At the DFT-PBEsol level, a neutral Ge monovacancy (V_Ge) (next to 3 Ge and 1 Sn) in Sn3Ge4Si3 (space group R3m) (30-atom cell) shows a calculated gap between the highest occupied and lowest unoccupied levels of 0.000 eV.

According to DFT-PBE, TiSi(010) (space group Cmmm) (10.5 Å film) has a density of states within about 0.2 eV of the Fermi energy of 0.719 states/eV per atom.